First-principles data

We ran PBEsol on r²SCAN geometries on an added Sn atom in a-W36Si14N50 (relaxed from the largest voids, mean over sites) (remark: not checked against measurements; a learned potential made the glass; an estimate, as the glass settled further at some sites) and found that its solution energy relative to bulk Sn is 0.80 eV.
We ran r2SCAN meta-GGA on a Be(Al) center in tetragonal TiAl3 [I4/mmm, No. 139] (the lowest of the inequivalent sites) (remark: not checked against measurements) and found that its dissolution energy of Be with elemental bulk Be and Al as reference states is 1.00 eV.
When a Rh(i) center in cubic TiC [Fm-3m, No. 225] is calculated with RPBE on r²SCAN geometries (remark: not checked against measurements; it pushes an atom of C off its site), the solution energy of Rh relative to bulk Rh is 6.48 eV.
When V on Al's site in PtAl2 [Fm-3m] (rich limits set by the pure elements or spontaneous vacancies, ignoring other compounds) is calculated with RPBE on r²SCAN geometries (remark: not checked against measurements), the solution energy of V under Pt-rich conditions, relative to bulk V is 0.12 eV and the solution energy of V under Al-rich conditions, relative to bulk V is 1.44 eV.